ZrSe$_{2}$S (P2$_{1}$/m), element: S | r²SCAN | mean screening shift of the S 2p3/2 core level 0.39 eV